Simulation summary

- the aqueous cleavage of the Y-O bond of Y(OH)2(H2O)-OY(OH)2(H2O) (a cluster model of Y2O3) by HF2⁻, 3 further explicit waters, etchant at 1 mol/L, a path on which the metal first binds the new group: ωB97M-V/C-PCM//B3LYP-D4 (remark: this method missed its lab check; includes the metal's uptake of water; the metal may hold too few waters; forms with a further bridge, which can be much lower, were left out) Gibbs free energy of the product complex relative to the separated reactants at 25 °C -177.8 kJ mol⁻¹
- Si–Si bond cleavage in the silicon cluster model SiH₂F-SiH₃ by HF₂⁻ in the presence of NH₄⁺ in aqueous solution, 3 extra explicit H2O, [preassociated etchant] = 1 M, associative mechanism: r2SCAN-D4/SMD//B3LYP-D4 (remark: this method missed its lab check) Gibbs free energy of the product complex relative to the separated reactants at 25 °C -111.6 kJ mol⁻¹
- H₃PO₄-mediated Si–O bond scission in the SiO₂ model cluster SiF₃-OSiH₃ in water, microsolvated by 3 extra waters, 1 mol/L etchant, associative route: ωB97M-V/C-PCM//B3LYP-D4 (remark: this method missed its lab check) Gibbs free energy of the product complex relative to the separated reactants at 25 °C 23.4 kJ mol⁻¹
- Si-O cleavage by aqueous HF/H₃PO₄ in a Si(OSiH₃)₃-OSiH₃ cluster representing SiO₂, 3 extra explicit H2O, [preassociated etchant] = 1 M, associative mechanism: LC-ωPBE-D3(BJ)/SMD//B3LYP-D4 (remark: this method missed its lab check) Gibbs free energy of the product complex relative to the separated reactants at 25 °C 27.6 kJ mol⁻¹